Simulation summary

Ga5Al3N3Sb4As (P3m1) by DFT-LDA (remark: doubtful: the cell and its end members may not have kept one structure) => excess enthalpy over a mechanical mixture of P3m1 Ga5Al3N3As5 and P3m1 Ga5Al3N3Sb5 10.70 meV/atom